DFT results

When an O atom (bonded to 2 In and 1 Ga at 1.79 to 2.22 Å) in non-crystalline In–Ga–Zn oxide with [In]:[Ga]:[Zn] = 4:1:1 (melt-quench model no. 5, without defects) is calculated with HSE06 on r²SCAN geometries (remark: such values missed their lab check; a learned potential made the glass; the sign means little, as η is near 1), the quadrupole coupling C_Q of ¹⁷O is 3.97 MHz.
We ran PBEsol on r²SCAN geometries on Hf substituting for Nb in amorphous NbN (arithmetic mean over sites) (remark: not checked against measurements; a learned potential made the glass) and found that its substitution energy (against bulk Hf and bulk Nb) is -1.03 eV.
We ran r2SCAN on aluminum at the Σ9 (114)[1$\bar{1}$0] symmetric tilt grain boundary in bcc tungsten (solute swapped for a W atom 1.4 Å from the plane of the boundary, one per 0.85 nm² of boundary area) (remark: this method missed its lab check) and found that its segregation energy from a substitutional site in bulk W (negative if bound) is -0.20 eV.
We ran HISS on a dangling bond on a Si atom bonded to three O, with Cl added, near the interface of SiO$_{2}$ on Si(001) in model no. 2 (2.6 Å into the a-SiO$_{2}$ from interface 1) (remark: one site in one model; shallow levels aren't counted; a lower structure may be missing) and found that its stable charge across the gap of Si is 0.00 e.